When Nb5WC3N3 (P3m1, No. 156) is calculated with DFT-LDA, the enthalpy of formation is -0.96 eV per atom.
We ran PET-OMat-S (machine-learned potential) on Ni2AlGa (P4/mmm, No. 123) and found that its enthalpy of formation is -0.50 eV per atom.
We ran DFT-LDA on Ca2PdRh (Fm-3m, No. 225) and found that its enthalpy of formation is -0.47 eV per atom.
We ran r2SCAN meta-GGA on KZn4P3 (R-3m, No. 166) and found that its enthalpy of formation is -0.40 eV per atom.
We ran r2SCAN meta-GGA on Ti3Pd (Pm-3n, No. 223) and found that its enthalpy of formation is -0.35 eV per atom.
When Cd4SSe2Te (R3m) is calculated with DFT (PBEsol), the enthalpy of formation is -0.42 eV per atom.
We ran DFT (PBEsol) on Mg2ZrSO3 (Cm, No. 8) and found that its enthalpy of formation is -2.54 eV per atom.
We ran r2SCAN meta-GGA on ScHf4 (I4/m, No. 87) and found that its enthalpy of formation is 0.09 eV per atom.
We ran PET-MAD-S 1.6 (machine-learned potential) on Ag2Tl2S3Se (C2, No. 5) and found that its enthalpy of formation is -0.26 eV per atom.
When NbTi5C6 (P-3m1, No. 164) is calculated with DFT (PBEsol), the enthalpy of formation is -0.89 eV per atom.
When NbV3Au4Al4 (C2/m, No. 12) is calculated with MACE-MPA-0 (machine-learned potential) (remark: not the ground state), the enthalpy of formation is -0.26 eV per atom.
We ran r2SCAN meta-GGA on CsIF (I4/mmm, No. 139) and found that its enthalpy of formation is -2.03 eV per atom.
We ran HSE06 hybrid DFT on Ba2PdH4 (I4/mmm, No. 139) (remark: doubtful: it includes the strain energy of another functional's geometry) and found that its enthalpy of formation is -0.62 eV per atom.
When BeMgSn2As4 (I-42m, No. 121) is calculated with rVV10, the enthalpy of formation is -0.22 eV per atom.
When Zr4AgGa (I422) is calculated with DFT-LDA (remark: doubtful: it includes the strain energy of another functional's geometry), the enthalpy of formation is -0.24 eV per atom.
When BiIn2ScTe6 (Cm, No. 8) is calculated with rev-vdW-DF2 (remark: doubtful: it includes the strain energy of another functional's geometry), the enthalpy of formation is -0.44 eV per atom.
We ran DFT-LDA on In2BiSbS4 (P2/m, No. 10) and found that its enthalpy of formation is -0.40 eV per atom.
When SrMg2Bi2 (I4/mmm) is calculated with r2SCAN meta-GGA, the enthalpy of formation is -0.66 eV per atom.
When Cd6S2Se3Te (P3m1, No. 156) is calculated with r2SCAN meta-GGA, the enthalpy of formation is -0.73 eV per atom.
When La2PdSn3 (Cm, No. 8) is calculated with r²SCAN+SOC, the enthalpy of formation is -0.82 eV per atom.
We ran rSCAN on AuCuHgGeS4 (I-4, No. 82) (remark: doubtful: it includes the strain energy of another functional's geometry) and found that its enthalpy of formation is -0.28 eV per atom.
When YRh4P3 (P4/mmm, No. 123) is calculated with r²SCAN+SOC, the enthalpy of formation is -1.06 eV per atom.
We ran SevenNet-0 (machine-learned potential) on Mg2CdHgTe4 (I-4, No. 82) and found that its enthalpy of formation is -0.61 eV per atom.
When Zr2Pt3Al (R-3m, No. 166) is calculated with rMS-RPBEl, the enthalpy of formation is -1.07 eV per atom.